First-principles data

Task: estimate the rSCAN result for Mg4BC in P3m1.
Answer: density of states within about 0.4 eV of the Fermi level 0.268 states/eV per atom